Computed values

Q: What does r2SCAN give for a B interstitial defect in MoP (molybdenum phosphide) (P-6m2, No. 187) (in 1 bar B2H6 + 1 bar H2, provided no compound precipitates) (remark: not checked against measurements)?
A: The base-10 logarithm of the solid solubility of boron at 100 °C in atoms per matrix atom is -27.2, the base-10 logarithm of the solid solubility of boron at 400 °C in atoms per matrix atom is -12.8 and the base-10 logarithm of the solid solubility of boron at 800 °C in atoms per matrix atom is -6.0.

Task: estimate the r2SCAN result for a B interstitial defect in Nb (niobium metal) (Im-3m, No. 229) (in 1 bar B2H6 + 1 bar H2, provided no compound precipitates) (remark: this method missed its lab check on heats of solution; beyond the dilute limit, so only a formal value).
Answer: base-10 logarithm of the solid solubility of boron at 100 °C in atoms per matrix atom 7.6, base-10 logarithm of the solid solubility of boron at 400 °C in atoms per matrix atom 6.7 and base-10 logarithm of the solid solubility of boron at 800 °C in atoms per matrix atom 6.4

Q: What does r2SCAN give for interstitial B in AuAl2 (Fm-3m) (B takes a site of Au and pushes that atom out, under 1 bar each of B2H6 and H2, if no compound forms) (remark: not checked against measurements; the lowest interstitial has a host atom off its site, which may take a high barrier to reach)?
A: The base-10 logarithm of the solid solubility of boron at 100 °C in atoms per matrix atom is -30.4, the base-10 logarithm of the solid solubility of boron at 400 °C in atoms per matrix atom is -14.2 and the base-10 logarithm of the solid solubility of boron at 800 °C in atoms per matrix atom is -6.4.